Calculated properties

Compound	Case	Functional	Remark	Result
amorphous SiO<sub>2</sub> with 4.1 OH/nm²	reaction O-H* + Ru(EtCp)2 → O-Ru(EtCp)* + EtCpH (Ru(EtCp)2 = bis(ethylcyclopentadienyl)ruthenium) at a full inhibitor layer of (dimethylamino)trimethylsilane (bound by SiMe3(NMe2) + H* → SiC3H9* + C2H7N; 2.8 per nm²), less one molecule per cell,, 1.45 nm² cell, gas at 10 Pa	transition-state theory on r2SCAN+rVV10	not checked against measurements; one patch of a glass that a learned potential made; the slab has a lower form; with estimated vibrations	log₁₀ of the Arrhenius prefactor for desorption of the gaseous reaction product, in s⁻¹, at 250 °C 20.5
clean Cu(111)	reaction HfCp(NMe2)3 → Hf(C5H5)(NMe2)2* + NMe2* (HfCp(NMe2)3 = (cyclopentadienyl)tris(dimethylamido)hafnium) at a full inhibitor layer of butyltrihydroxysilane (bound by Si(nBu)(OH)3 → SiC4H11O3* + ½ H2; 5.4 per nm²), less one molecule per cell,, 1.48 nm² cell	rev-vdW-DF2//r2SCAN+rVV10	not checked against measurements; a surface atom is drawn up, over an unknown barrier; from a constrained structure, not a true saddle; the inhibitors move aside, over an unknown barrier; the reference layer relaxed to a lower form	saddle-point energy relative to the isolated reactants 3.55 eV; barrier height measured from the adsorbed state 4.05 eV; E<sub>TS</sub>(inhibited) − E<sub>TS</sub>(uninhibited), each at its best site 3.74 eV
monoclinic HfO<sub>2</sub>(001) after amination to coverages of 3.8 nm⁻² bridging NH<sub>2</sub> and 3.8 nm⁻² bridging OH	MoF6 adsorbed, 1.06 nm² cell	HSE06-D3(BJ)//r2SCAN+rVV10	not checked against measurements; includes a surface proton's move; the slab has a lower form	molecular adsorption energy (negative if bound) -1.35 eV
bare TiN(100)	tricarbonyl(trimethylenemethane)ruthenium adsorbed on a full inhibitor layer of (dimethylamino)dimethyl(octyl)silane (bound by SiMe2(nOct)(NMe2) → SiC12H28N* + ½ H2; 1.1 per nm²), less one molecule per cell,, 1.78 nm² cell	optB88-vdW//r2SCAN+rVV10	not checked against measurements; its electronic state is in doubt	molecular adsorption energy (negative if bound) -1.52 eV
clean Ru(0001)	reaction Si(NCO)4 → Si(NCO)3* + NCO* at a full inhibitor layer of (dimethylamino)trimethylsilane (bound by SiMe3(NMe2) → SiC5H14N* + ½ H2; 1.9 per nm²), less one molecule per cell,, 1.57 nm² cell	optB88-vdW//r2SCAN+rVV10	not checked against measurements	final-state energy with products adsorbed, relative to reactants at infinite separation -2.31 eV
wurtzite CoO(0001) with 5.7 bridging OH per nm² (a model of native cobalt oxide)	reaction HfCl4 → HfCl3* + Cl* at a full inhibitor layer of (dimethylamino)trimethylsilane (bound by SiMe3(NMe2) + H* → SiC3H9* + C2H7N; 2.8 per nm²), 1.40 nm² cell, gas at 10 Pa	transition-state theory on rev-vdW-DF2//r2SCAN+rVV10	not checked against measurements; a product has no bond to the surface, and might desorb; a surface atom is drawn up, over an unknown barrier; the product can fall back, so it assumes a further step that takes 1 s; this method nearly closes the oxide's gap; with estimated vibrations	common logarithm of the net per-site reaction rate in s⁻¹ at 150 °C, competition from other reactions ignored -17.8; common logarithm of the net per-site reaction rate in s⁻¹ at 250 °C, competition from other reactions ignored -14.6; common logarithm of the net per-site reaction rate in s⁻¹ at 350 °C, competition from other reactions ignored -12.4
W(110) with a (2×1) array of threefold-coordinated O adatoms at a coverage of 0.5 ML	bis(ethylcyclopentadienyl)ruthenium adsorbed on a full inhibitor layer of aniline (bound by aniline → C6H6N* + ½ H2; 3.5 per nm²), 1.70 nm² cell, gas at 10 Pa	transition-state theory on optB88-vdW//r2SCAN+rVV10	not checked against measurements; with estimated vibrations	log10 θ<sub>eq</sub> of the intact molecule at 250 °C, neglecting reactions -8.8
β-Si3N4(0001) with 6.0 OH and 6.0 NH per nm², carrying the product of O-H* + Ru(cymene)(chd) → O-Ru(cymene)(chd·H)*	reaction Ru(cymene)(chd·H)* + H2 → Ru(chd·H)(H2)* + cymene, 1.50 nm² cell	r2SCAN+rVV10	not checked against measurements; a lower path may exist; from a constrained structure, not a true saddle; the slab has a lower form	barrier height measured from the adsorbed state 1.51 eV; saddle-point energy relative to the isolated reactants 1.43 eV